Simulation summary

Hg4O2TeS [Cm]
functional: hybrid DFT (HSE06)
remark: doubtful: it includes the strain energy of another functional's geometry
energy of mixing from Hg2OS and Hg2OTe in the Cm structure: 9.971 meV/atom